Simulation summary

the gas-phase ion-pair formation e⁻ + PH(CF3) → PH⁻ + CF3⁺ + e⁻
functional: PBE0-D3(BJ)//ωB97X-D3(BJ)
remark: not checked against measurements
thermodynamic threshold energy at 0 K: 10.88 eV

the gas-phase dissociative ionization e⁻ + SiPh → Si + Ph⁺ + 2 e⁻
functional: ωB97M-V//ωB97X-D3(BJ)
remark: not checked against measurements
thermodynamic threshold energy at 0 K: 11.66 eV

the gas-phase dissociative ionization e⁻ + Si(nBu)Cl2 → SiCl2⁺ + nBu + 2 e⁻
functional: B2GP-PLYP-D3(BJ)//ωB97X-D3(BJ)
remark: not checked against measurements
thermodynamic threshold energy at 0 K: 11.45 eV

I⁻ production by DEA to gas-phase ZrI4 with ZrI3 as the neutral fragment
functional: B2GP-PLYP-D3(BJ)//ωB97X-D3(BJ)
remark: not checked against measurements
thermodynamic threshold energy at 0 K: 0.72 eV

gas-phase dissociative electron attachment e⁻ + GaMe(NH2) → Ga(NH2) + CH3⁻
functional: ωB97M-V//ωB97X-D3(BJ)
remark: not checked against measurements
thermodynamic threshold energy at 0 K: 1.01 eV

gas-phase dissociative ionization e⁻ + GaEtCl → GaCl + C2H5⁺ + 2 e⁻
functional: ωB97M-V//ωB97X-D3(BJ)
remark: not checked against measurements
thermodynamic threshold energy at 0 K: 8.63 eV

reaction CH2BrI(g) + e⁻ → CH2Br⁺(g) + I⁻(g) + e⁻
functional: B2GP-PLYP-D3(BJ)//ωB97X-D3(BJ)
remark: not checked against measurements
thermodynamic threshold energy at 0 K: 7.76 eV

reaction WSCl(g) + e⁻ → WCl⁺(g) + S⁻(g) + e⁻
functional: CCSD(T)//ωB97X-D3(BJ)
remark: not checked against measurements
thermodynamic threshold energy at 0 K: 11.46 eV